DFT results

When N2NbTa (P321, no. 150) is calculated with GGA-PBEsol, the E_form is -1.37 eV atom⁻¹.
We ran PET-OMat-S (machine-learned potential) on a sheet of Bi3SbSe3Te3 (Cm) (1 layer) (remark: doubtful: it includes the strain energy of another functional's geometry) and found that its E_form is -0.27 eV atom⁻¹.
When CaHfRb2Se4 (C2/m, no. 12) is calculated with GGA-PBEsol, the E_form is -1.49 eV atom⁻¹.
When AlGa2InO8Zn2 (Cm, no. 8) is calculated with PBEsol+D3(BJ) (remark: doubtful: it includes the strain energy of another functional's geometry), the E_form is -1.94 eV atom⁻¹.
We ran DFT-LDA on Cu2O3Sr (Cmmm, no. 65) (remark: doubtful: it includes the strain energy of another functional's geometry) and found that its E_form is -1.63 eV atom⁻¹.
We ran MACE-MPA-0 (machine-learned potential) on CHf3N2 (P2/m, no. 10) and found that its E_form is -1.62 eV atom⁻¹.
When PaC2 (I4/mmm) is calculated with GGA-PBEsol, the E_form is -0.30 eV atom⁻¹.
When Ge3Pd3TaTi2 (Amm2, no. 38) is calculated with LAK (remark: doubtful: it includes the strain energy of another functional's geometry), the E_form is -0.47 eV atom⁻¹.
We ran r²SCAN on InN3Sc2 (P-3m1, no. 164) and found that its E_form is -1.41 eV atom⁻¹.
We ran GGA-PBEsol on AlCu2Ni (F-43m, no. 216) and found that its E_form is -0.28 eV atom⁻¹.
When ZrCuSiAs (P4/nmm) is calculated with optB86b-vdW (remark: doubtful: it includes the strain energy of another functional's geometry), the E_form is -0.63 eV atom⁻¹.
When Cs2AgInCl6 double perovskite (Fm-3m) is calculated with r²SCAN+D3(BJ) (remark: doubtful: it includes the strain energy of another functional's geometry), the E_form is -1.72 eV atom⁻¹.
We ran BLYP on C4N2Nb3Ta3 (C2, no. 5) (remark: doubtful: it includes the strain energy of another functional's geometry) and found that its E_form is -0.62 eV atom⁻¹.
When Si3Sn (P3m1, no. 156) is calculated with GGA-PBE, the E_form is 0.15 eV atom⁻¹.
When Ti2GeSi3 (P2/c) is calculated with RPBE (remark: doubtful: it includes the strain energy of another functional's geometry), the E_form is -0.45 eV atom⁻¹.
We ran PET-OMAD-S (machine-learned potential) on Al2Ga2PSb3 (P3m1, no. 156) and found that its E_form is -0.17 eV atom⁻¹.